Calculated properties

compound & symmetry & system & theory & remark & surface energy per unit area [J/m^2] \\
\hline
In1 Ir1 & C2/m & (010) facet, 6.7 Å thick & r²SCAN+SOC & doubtful: it includes the strain energy of another functional's geometry & 1.31 \\
B4 Fe3 & Immm & (010) facet, 5.9 Å thick & PET-OMat-S (machine-learned potential) & - & 2.68 \\
Ba1 Mg2 Sn2 & P4/nmm & (100) facet, 4.9 Å thick & HSE06 hybrid DFT & doubtful: it includes the strain energy of another functional's geometry & 0.67 \\
Hf1 N4 Ti1 Zr2 & P4mm & (110) facet, 11.2 Å thick & HSE06 hybrid DFT & doubtful: it includes the strain energy of another functional's geometry & 1.46 \\
Cu3Au-type VPt3 & - & (311) facet, 4.7 Å thick & HSE06 hybrid DFT & doubtful: it includes the strain energy of another functional's geometry & 2.23 \\
Al4 Ir2 Ni1 Pt1 & P4mm & (110) facet, 6.2 Å thick & DFT (PBEsol) & - & 1.93 \\
VWAl & P3m1 & (11-20) surface, 6.5 Å film & MACE-MPA-0 (machine-learned potential) & - & 2.25 \\
Ru2 Ti3 W1 & P4/mmm & (110) facet, 4.3 Å thick & r2SCAN meta-GGA & - & 2.56 \\
Al1 Fe3 Si2 & P4/mmm & (110) facet, 3.9 Å thick & MACE-MPA-0 (machine-learned potential) & - & 1.81 \\
Bi1 Ca2 O6 Sc1 & P21/c & (010) facet, 8.6 Å thick & SevenNet-l3i5+D3(BJ) (machine-learned potential) & - & 1.44 \\
Ir3 Ni1 & Pmmm & (110) facet, 4.4 Å thick & DFT-LDA & doubtful: it includes the strain energy of another functional's geometry & 3.21 \\
Ta3Mo & Imma & (001) surface, 9.2 Å film & PET-OMAD-S (machine-learned potential) & - & 2.59 \\